First-principles data

gas-phase dissociative ionization e⁻ + GaMeI2 → GaI2 + CH3⁺ + 2 e⁻
functional: B2GP-PLYP-D3(BJ)//ωB97X-D3(BJ)
remark: not checked against measurements
0 K thermochemical limit for the reaction: 12.69 eV

Ti(C2H5)Cl3 adsorbed on Al-terminated γ-TiAl(110)
functional: rev-vdW-DF2
C–C bond length in the adsorbate: 1.54 Å
length of the longest Ti-Cl bond within the adsorbed species: 2.48 Å

amorphous In-Ga-Zn oxide (In:Ga:Zn = 4:1:1), O atom (bonded to 4 In; 3.56 Å from the defect) at an O vacancy holding one H (charge -1; as H on metal; the missing O was bonded to 3 In and 1 Zn; nearest metals Zn at 1.6 Å, In at 2.1 Å, In at 2.2 Å, In at 3.6 Å and In at 3.7 Å)
functional: HSE06 on r2SCAN geometries
remark: such values missed their lab check; a learned potential made the glass; it may ionize in a larger cell; metals trap two of the electrons, and in HSE06 such forms are almost never as stable as charge +1; includes a lasting rearrangement of the glass; the sign means little, as η is near 1
NQCC C_Q for ¹⁷O: -2.03 MHz

dissociative electron capture by gaseous GeBrI2 to give GeBrI⁻ and atomic iodine
functional: r2SCAN-D4//ωB97X-D3(BJ)
remark: not checked against measurements
0 K thermochemical limit for the reaction: -0.66 eV

amorphous GaZnO_x (Ga/Zn = 1/2), Ga atom (bonded to 4 O; 3.08 Å from the defect) at interstitial H (charge -1; as H on metal; nearest metals Zn at 1.6 Å, Zn at 1.8 Å, Ga at 2.8 Å, Ga at 2.9 Å and Ga at 3.1 Å)
functional: r²SCAN
remark: not checked against measurements; a learned potential made the glass; usually not the lowest form at this charge; without the cell's charged background, about 0.2 eV higher per unit of positive charge; with the core hole its sign may differ
Ga 1s binding energy shift in the initial-state approximation, relative to the Ga mean in the pristine film: 0.08 eV
initial-state gallium 1s core-electron binding energy minus that of the same atom without the defect: -0.14 eV

Pca2_1 ZrO2 (001) slab in vacuum (6 cation layers), polar axis c, 1×2 cell, with 2 × (OH⁻ added on the positive face and H⁺ added on the negative face), doped with 1 Al for Zr and 1 interstitial H per 53 Å² cell, dopants in the outermost cation layer at the polarization's negative face
functional: r2SCAN+rVV10
remark: not checked against measurements
average ECN of Al: 4.5
⟨d_bond⟩ of Al: 1.848 Å
average q_Bader(Al): 2.50 e
d_min(Al–H): 2.90 Å
average change in bond vectors far from the dopants: 0.01 Å

amorphous InGaZnO4 of low density (5.24 g/cm³), Ga atom (bonded to 4 O; 2.34 Å from the defect) at interstitial H (charge +1; as a hydroxyl; nearest metals Ga at 2.3 Å, Zn at 2.5 Å, In at 2.6 Å, Ga at 2.8 Å and Zn at 3.4 Å)
functional: r²SCAN
remark: not checked against measurements; a learned potential made the glass; includes a lasting rearrangement of the glass; without the cell's charged background, about 0.2 eV higher per unit of positive charge; with the core hole its sign may differ
Ga 1s binding energy shift in the initial-state approximation, relative to the Ga mean in the pristine film: 0.44 eV
initial-state gallium 1s core-electron binding energy minus that of the same atom without the defect: 0.32 eV

amorphous In-Ga-Zn-O (In:Ga:Zn = 2:1:1), O atom (bonded to 1 In, 1 Ga and 2 Zn at 1.89 to 2.47 Å), quenched structure 6, no defects
functional: r2SCAN with semicore states
remark: such values missed their lab check; a learned potential made the glass
NQCC C_Q for ¹⁷O: 4.59 MHz

3C-silicon carbide in F-43m, Cd dopant on a C site, charge state +4
functional: r²SCAN
Cd off-centering distance d_off: 0.01 Å

cubic aluminum (Al) in Fm-3m, nitrogen atoms inserted at random interstitial positions, defect-to-lattice-site ratio 2.9:100
functional: GGA-PBEsol
calculated density: 2.76 g/cm^3
volume change relative to the perfect crystal with the same number of lattice sites (uncertainty at least 0.5 percentage points): 1.7 %

monoclinic HfO2 in P21/c, Pd migration by the interstitial mechanism, path: the lowest for long-range travel within one plane, charge 0
functional: GGA-PBEsol
remark: not checked against measurements
lowest principal value of the elastic dipole difference, saddle point minus orientation-averaged ground state (positive = expansive): 2.4 eV
intermediate principal component of the activation elastic dipole, saddle point minus orientation-averaged ground state (positive if it expands the crystal): 13.4 eV
largest principal value of the saddle-point elastic dipole tensor relative to the orientationally averaged ground-state dipole tensor (positive for lattice expansion): 24.9 eV

acid hydrolysis of the Si–N bond in the SiCN cluster model Si(CH2SiH3)(OH)2-NHSiH3 by aqueous H3O⁺, 3 extra explicit H2O, [etchant] = 1 M, associative pathway
functional: LC-ωPBE-D3(BJ)/SMD//B3LYP-D4
remark: this method missed its lab check; the change with temperature is unreliable; ωB97M-V's Si-N barriers are far below those from measured etch rates
log10(k_Eyring/s⁻¹) per bond at 80 °C with 1 mol/L etchant: 4.3
log10(k_Eyring/s⁻¹) per bond at 160 °C with 1 mol/L etchant: 3.9

Co-doped monoclinic ZrO2 (P21/c) with Co on 6.25% of cation sites and charge-compensating vacancies on 3.12% of O sites, σ = 0, single SQS configuration, Zr30Co2O62
functional: HSE06 on r2SCAN+rVV10 geometries
remark: not checked against measurements
calculated energy band gap (counting any defect levels): 4.34 eV

dmap adsorbed on Al-terminated θ-CuAl2(001) precovered with 2.7 dmap per nm², 1.83 nm² cell, dmap: 1-dimethylamino-2-propoxide
functional: RPBE//rev-vdW-DF2
remark: the same calculation in rev-vdW-DF2 missed its lab check on clean surfaces; the surface itself rearranges; the layer rearranges into a higher form than its reference, and a lower one may exist; the search may have missed a lower arrangement of the layer
ΔEf [CH4(g)/H2O(g)/NH3(g)/H2(g) reference]: 7.07 eV

amorphous InZnO_x (In/Zn = 1/1), O atom (neighbours In at 2.12 Å (which has 6 O), In at 2.13 Å (6 O), In at 2.15 Å (6 O), In at 2.57 Å (5 O)), pristine structure from quench run 2, 1 eV line broadening, absolute energy scale set by the measured peak of ZnO
functional: LAK with a full core hole on r2SCAN geometries
remark: not checked against measurements; a learned potential made the glass
O K-edge σ_abs at peak 1 of 2: 0.92 Mb
absolute height of the 2nd of 2 peaks in the oxygen K-edge absorption spectrum: 0.93 Mb

TiCl4 on the Si/Ti-terminated C54 TiSi2(131) surface (a < b < c setting)
functional: detailed balance with unit sticking on RPBE//rev-vdW-DF2
remark: the same calculation in rev-vdW-DF2 missed its lab check on binding energies
log₁₀ of the desorption rate coefficient in s⁻¹ at 200 °C: 1.8
log₁₀ of the desorption rate coefficient in s⁻¹ at 300 °C: 4.4
log₁₀ of the desorption rate coefficient in s⁻¹ at 400 °C: 6.3

aqueous MoO2(OH)-OMoO2OH + HBr reaction (Mo–O cleavage, MoO3 cluster model), 3 extra explicit H2O, [preassociated etchant] = 1 M, via initial coordination of the entering group to the metal
functional: PBE0-D3(BJ)/SMD//B3LYP-D4
remark: this method missed its lab check; includes the metal's uptake of water; the metal may hold too few waters; forms with a further bridge, which can be much lower, were left out
Gibbs free energy of association of the separated reactants into the reactant complex at 25 °C: -8.4 kJ mol⁻¹
Gibbs free energy of the first transition state (Mo-Br bond formation) relative to the separated reactants at 25 °C: 17.3 kJ mol⁻¹
ΔG(INT) relative to isolated reactants (bond unbroken, new metal-bound group other than H₂O, T = 25 °C): 12.8 kJ mol⁻¹
product-complex free energy at 25 °C, referenced to the free reactants: 12.9 kJ mol⁻¹

gaseous GeH2(C2H4)
functional: PBE0-D3(BJ)
molecular dipole: 1.78 D
energy of the highest occupied molecular orbital: -6.24 eV
calculated ΔE_HOMO-LUMO: 5.04 eV
ZPE: 177.1 kJ mol⁻¹
standard-state entropy at 298 K: 297 J/(mol K)
harmonic vibrational frequency of the most intense IR band: 2005 cm⁻¹

amorphous GaF3, reaction Ga* + 3 F* + 2 Sn(acac)2(g) → Ga vacancy + GaF(acac)2(g) + 2 SnF(acac)(g) at a top Ga atom (originally bonded to 5 F), 1.39 nm² cell
functional: rev-vdW-DF2//r2SCAN+rVV10
remark: r2SCAN+rVV10 missed its lab check on which materials etch; one site of one small amorphous model
overall energy of reaction per atom etched: 1.09 eV

Cl_O in amorphous In-Ga-Zn-O (In:Ga:Zn = 1:3:2), at an O site with original bond lengths of 1.82 and 1.88 Å (Ga–O) and 1.94 Å (Zn–O), EF at the CBM, relative to ½Cl2 and ½O2
functional: r²SCAN
remark: a learned potential made the glass; not checked against measurements; one site in one model
defect formation energy E^f[X^q] for q = +1: 1.96 eV

isolated neutral Cu–Nb atom pair, pair energy minus the sum of the isolated-atom energies, lowest state found
functional: scalar-relativistic CCSD(T)
remark: not checked against measurements
E_int at R = 2 Å: -0.557 eV
E_int at R = 2.2 Å: -1.494 eV

rhombohedral zirconium monochloride (ZrCl) in R-3m, r2SCAN lattice parameters and atomic positions
functional: PBEsol + Boltzmann transport with a constant mean free path
remark: not checked against measurements; without dispersion, so weakly bound layers or chains may lie too far apart; the lattice has imaginary phonons at 295 K in one or more functionals
transverse orbital magnetoresistance Δρ/ρ at Bλ = 100 T nm (averaged over three axes): 1.1 %
transverse orbital magnetoresistance Δρ/ρ at Bλ = 1000 T nm (averaged over three axes): 62 %
orbital Δρ∥/ρ0 averaged over three axes at Bℓ = 100 T·nm: 0.29 %
orbital Δρ∥/ρ0 averaged over three axes at Bℓ = 1000 T·nm: 2.7 %

undercoordinated C atom with three Si neighbours near the interface of 4H-SiC/SiO2 on the polar faces of the 4H-SiC, 0.8 Å into the 4H-SiC from interface 2, the C face, (000-1), of 4H-SiC against SiO2, total charge 0, reaction: C-H + H2O → C-OH + H2
functional: r²SCAN
remark: one path at one site in one model; the reactants have a lower arrangement; not checked against measurements
ΔE‡ (forward): 6.02 eV
energy change of the reaction (products minus reactants): 2.36 eV

gas-phase dissociative electron attachment e⁻ + MoCl3(OiPr) → MoCl2(OiPr) + Cl⁻
functional: ωB97M-V//ωB97X-D3(BJ)
remark: not checked against measurements
0 K thermochemical limit for the reaction: -0.24 eV